Simulation summary

- α-quartz SiO2 [P3221], As on Si's site next to F on O's site, charge +1, spin 1/2, about C1 symmetry, nucleus: O with 1 Si at 1.66 Å and 1 As at 1.72 Å, 1.72 Å from the atom with the most spin: DFT-HSE06 (remark: this charge is never the stable one) site-projected net spin of p character (PAW sphere) 0.121 electrons